First-principles data

Formula; Symmetry; Theory; Result
tetragonal ZnAuPtMg; I4̄m2, No. 119; r2SCAN meta-GGA; "mean Bader charge (Mg) 1.63 e; mean Bader charge (Pt) -1.18 e; mean Bader charge (Au) -0.89 e; mean Bader charge (Zn) 0.43 e"
RbCuGa2Br8; P-3; r2SCAN+rVV10; "nearest neighbours (Ga–Br) 2.34 Å; nearest neighbours (Cu–Br) 2.65 Å; nearest neighbours (Rb–Br) 3.76 Å"